First-principles data

HSE run on rhombohedral ordered Sn0.5Ge0.5 (R3m, #160), point defect V_Ge⁰ (site 1 of 7), supercell of 42 atoms, under tin-rich conditions (remark: doubtful: it includes the strain energy of another functional's geometry) finished: formation energy = 2.58 eV